DD-PBE0 gives interstitial F in amorphous InGaZnO4 (cooled at 270 K/ps) (mean over sites, Fermi level at the conduction band minimum, against ½F2) (remark: a learned potential made the glass; not checked against measurements) a formation energy in charge state -1 of -3.74 eV.

RPBE//rev-vdW-DF2 predicts that CH adsorbed on the Ru(0001) surface with 9.8 preadsorbed CH per nm² (surface cell area 1.02 nm²) (remark: the same calculation in rev-vdW-DF2 missed its lab check on clean surfaces) has an E_f (vs. CH₄(g), H₂(g)) of 1.27 eV and a weakening of adsorption relative to the clean surface (positive if weaker) of 0.40 eV.

rev-vdW-DF2 predicts that CC(C)O on the (111) surface of molybdenum (remark: this method missed its lab check) has an energy of formation from CH₄(g), H₂O(g) and H₂(g) of 3.17 eV.